BaAgI2Br in C2 was studied in DFT-PBEsol, where its atomic volume equals 36.8 Å³ per atom.